First-principles data

## GeSiO$_{4}$ (Cmmm), (010) surface, 12.3 Å thick film
DFT (PBE) results
ionization potential: 7.93 eV